Computed values

crystal	space group	functional	calculated band gap [eV]
NaBeP	P63/mmc	HSE	2.19
KLi2NbO4	I-42m	an optimally tuned hybrid with spin-orbit coupling	7.75